Simulation summary

amorphous InZnO_x (In/Zn = 1/2), O atom (bonded to 2 In and 2 Zn; 2.88 Å from the defect) at an O vacancy with one H 4.2 Å away (charge -1; as H on metal; the missing O was bonded to 2 In and 2 Zn; the metals nearest to the vacant site are In at 1.6 Å, Zn at 2.0 Å, Zn at 2.5 Å, In at 3.1 Å and Zn at 3.3 Å) by r2SCAN (remark: such values missed their lab check; a learned potential made the glass; it may ionize in a larger cell; metals trap two of the electrons, and in HSE06 such forms are almost never as stable as charge +1) -> C_Q(¹⁷O) 2.81 MHz, electric field gradient asymmetry parameter 0.58
fluorinated rutile SnO2(110), with 4.7 terminal F and 4.7 bridging F per nm², surface F atom (bonded to Sn, and to Mo of the adsorbate; level with the adsorbate-free surface's top heavy atom) beside reacted MoO2Cl2 (turned into Cl2FMoO2 (with F from the slab, on F and Sn)), coverage 0.78 per nm² by r2SCAN ΔSCF on r2SCAN+rVV10 geometries (remark: its lab check passed, but had no case like this; other products may be lower) -> BE(F 1s) relative to E_vac of the surface prior to adsorption (single-line experimental calibration) 691.60 eV
thermal ALD of NiSi on Ni/Si-terminated NiSi(010) (axes b < a < c) from NiCp(NO), then SiH3Cl, doses: 10 Pa for 2 s then 100 Pa for 10 s, with 5 s purges by a mean-field microkinetic model on rev-vdW-DF2 (worse than guessing on published processes) (remark: this model missed its lab check; growth from the precursor alone may be false; the model has no sink for the precursor's carbon, so any that stays limits growth; no growth of NiSi, with solid Si3N4 favoured; that may be false, as this functional puts deposition too far uphill) -> net growth per cycle of nickel at a deposition temperature of 100 °C 0.00 atoms/nm², net growth per cycle of silicon at a deposition temperature of 100 °C 0.00 atoms/nm², net growth per cycle of nickel at a deposition temperature of 200 °C 0.00 atoms/nm², net growth per cycle of silicon at a deposition temperature of 200 °C 0.00 atoms/nm², net growth per cycle of nickel at a deposition temperature of 300 °C 0.00 atoms/nm², net growth per cycle of silicon at a deposition temperature of 300 °C 0.00 atoms/nm²
amorphous InZnO_x (In/Zn = 1/3), O atom (neighbours Zn at 1.95 Å (which has 4 O), Zn at 2.12 Å (4 O), In at 2.19 Å (5 O), In at 2.35 Å (6 O); 2.2 Å from the defect) at an O vacancy (charge +2; the missing O was bonded to 1 In and 4 Zn; nearest metals Zn at 2.0 Å, Zn at 2.1 Å, Zn at 2.3 Å, In at 2.4 Å and Zn at 3.0 Å) by r2SCAN with half a core hole (remark: such values missed their lab check; a learned potential made the glass; includes a lasting rearrangement of the glass) -> O K-edge onset energy relative to that of the same atom in the defect-free cell 0.04 eV, defect-induced shift of the same atom's O K-edge absorption centroid -0.05 eV
TiSi (titanium monosilicide) (space group No. 62), solute Cd atoms, chemical potentials bounded by the elemental phases or spontaneous vacancy formation, competing compounds not considered by r2SCAN (remark: this method missed its lab check; this route is in doubt) -> equilibrium activation energy for diffusion by the Si vacancy mechanism, relative to its most stable site (Ti-rich limit) 4.25 eV, equilibrium E_a for Si-vacancy-assisted diffusion from the ground-state site, Si-rich 6.17 eV
amorphous InGaO_x (In/Ga = 1/5), O atom (bonded to 1 In and 2 Ga; 3.88 Å from the defect) at interstitial H (charge +1; as a hydroxyl; nearest metals Ga at 2.4 Å, Ga at 2.5 Å, In at 2.5 Å, Ga at 2.7 Å and Ga at 3.3 Å) by r2SCAN (remark: such values missed their lab check; a learned potential made the glass) -> C_Q(¹⁷O) 4.29 MHz, electric field gradient asymmetry parameter 0.75
gaseous InMeI, name: iodo(methyl)indium by binary-encounter-Bethe (BEB) theory on Hartree-Fock orbitals with an ωB97M-V threshold (remark: this method missed its lab check) -> peak electron-impact total ionization cross section (TICS) 12.7 Å²
HfZrO4 (hafnium zirconate) (space group No. 7), nitrogen atom occupying an oxygen lattice site next to a tantalum atom occupying a hafnium lattice site (N_{O}–Ta_{Hf}), polar orthorhombic phase, Hf and Zr in alternate (001) planes, charge +1, spin 1/2, on the O site with 2 Hf and 1 Zr at a mean 2.11 Å, about C1 symmetry, nucleus: O with 2 Hf at 2.03 to 2.16 Å and 1 Zr at 2.15 Å, 2.68 Å from the atom with the most spin by HSE06 (remark: this charge is never the stable one) -> spin-up minus spin-down p occupation in the atom's PAW sphere 0.032 electrons
1T-ZrS2 (monolayer, free-standing), defect: Pt adatom by dielectric-dependent range-separated hybrid r2SCAN (remark: at one charge the adatom has sunk in, nearly as a split interstitial; such values missed their lab check) -> (+2/0) CTL above the VBM 0.75 eV, (+2/0) CTL below the CBM 2.10 eV, position of the +2/0 defect transition level relative to E_vac -6.75 eV
the reaction Ti(CH3)2Cp2* → Ti(CH2)(CH3)Cp2* + H* on Si-terminated C54-TiSi2(111) precovered with 17.6 Ti per nm², 1.82 nm² cell by r2SCAN+rVV10//rev-vdW-DF2 (remark: the same calculation in rev-vdW-DF2 missed its lab check on clean surfaces' barriers; the program warned about an electronic state; it may split as it lands) -> activation energy from the adsorbed reactant 0.29 eV
amorphous In-Zn oxide (In:Zn = 2:1), O atom (neighbours Zn at 1.95 Å (which has 4 O), In at 2.10 Å (5 O), In at 2.16 Å (6 O), In at 2.28 Å (6 O)), defect-free, quenched sample 3, 1 eV broadening, energy scale calibrated to ZnO's measured peak by LAK with a full core hole on r2SCAN geometries (remark: not checked against measurements; a learned potential made the glass) -> absolute height of the 1st of 3 peaks in the oxygen K-edge absorption spectrum 0.84 Mb, absolute height of the 2nd of 3 peaks in the oxygen K-edge absorption spectrum 0.95 Mb, O K-edge XANES intensity at the top of peak 3 of 3 (as a cross section) 0.34 Mb
aqueous cleavage of the Si-C bond of SiF3-C≡CH (a cluster model of a low-k film, as made or after a plasma) by water, +3 explicit H2O, pure H2O, associative by PBE0-D3(BJ)/SMD//B3LYP-D4 (remark: this method missed its lab check; in ωB97M-V/SMD it lies below a neighboring minimum, so is no barrier from that side) -> free energy of the hydrogen-transfer transition state TS2 with respect to the isolated reactants at 25 °C 0.4 kJ mol⁻¹
α-aluminum(III) oxide, iridium atom occupying an aluminum lattice site (Ir_{Al}), charge -3, spin 1/2, about C1 symmetry, nucleus: Ir with 3 O at 1.98 to 2.25 Å, part of the defect and with the most spin by DD-PBE0 on HSE06 geometries (remark: transition-metal guests' couplings missed their lab check; this charge is never the stable one; the orbital term is left out, and may be large; the isotropic part lacks core polarization) -> anisotropic ¹⁹³Ir hyperfine constant b (A∥ = a + 2b) -14.7 MHz
O interstitial near the amorphous Al2O3/amorphous SiO2 interface, d = 0.5 Å into a-Al2O3 (interface 2), coordination 1 O + 1 Si for charge +1 and 1 Al + 1 Si for charge -2 by HSE06 (remark: one site in one model) -> total spin moment in charge state +1 1 μ_B, shortest bond length of the O atom, to O, charge state +1 1.307 angstrom, net atomic charge on the O atom from IAO population analysis, charge state +1 -0.22 e, max. Hirshfeld spin per atom (O, q = +1) 0.54 μ_B
C (space group Fd-3m), Zr on C's site, charge +1, spin 1/2, about Cs symmetry by PBEsol on HSE06 geometries -> integrated spin density summed over all C sites 0.84 electrons, integrated spin density summed over all Zr sites 0.16 electrons
SiO2(101) surface (α-cristobalite) bearing 4.9 OH/nm² as single silanols, reaction O-InEt2* + O3 → O-InEt(OOOEt)* (oxidant's insertion; following O-H* + InEt3 → O-InEt2* + C2H6; the grafted In is bonded to one O and one OH of the surface), 1.63 nm² supercell by ωB97M-V//r2SCAN+rVV10 (remark: not checked against measurements; an electron probably moves on adsorption; its electronic state is in doubt; one determinant describes ozone poorly; the surface has already gained unpaired spins) -> E_a from the adsorbed state 0.27 eV